Simulation summary

According to r2SCAN, interstitial O at the coincidence interface of C54 TiSi2(001) with Ta-terminated WC-type TaN(0001) (one solute atom per 1.38 nm², matched at 7:19 surface cells, rotated by 4.2°, TaN strained by -1.2% and -1.8%, with a the shortest axis and c the longest) (remark: this method missed its lab check; an idealized interface, with no sites tried inside the TaN; the host has moments that may be an artifact; the conductor would break within itself first) has a solute-induced change in the work of separation per solute atom in the Rice-Wang model, solute on the TiSi$_2$ side after fracture (negative = embrittling) of -0.40 eV and a change in work of separation per unit area, solute on the TiSi$_2$ fracture surface of -0.05 J m-2.
At the rev-vdW-DF2 level, S substituting for Al at the coincidence interface of Al3Sc(111) with two sheets of graphene (one solute atom per 0.87 nm², matched at 3:16 surface cells, rotated by 30°, graphene strained by 1.8% and 1.8%) (remark: the same calculation in r2SCAN missed its lab check; an idealized interface, with no sites tried inside the graphene) shows a solute-induced change in the work of separation per solute atom in the Rice-Wang model, solute on the Al$_3$Sc side after fracture (negative = embrittling) of 0.01 eV.